Within r2SCAN on r2SCAN+rVV10 geometries, a surface Mo atom (bonded to 10 Mo, and to 2 C and Ru of the adsorbate; 0.1 Å above the adsorbate-free surface's top heavy atom) beside intact adsorbed Ru(EtCp)2 on clean Mo(110) (coverage 0.89 per nm²) (remark: partly dissociated, with a bond stretched by over 18%) is found to have a Mo Bader charge (ground state) of 0.41 e and a net Bader charge of the core-ionized molybdenum atom, core-hole charge included of -0.07 e.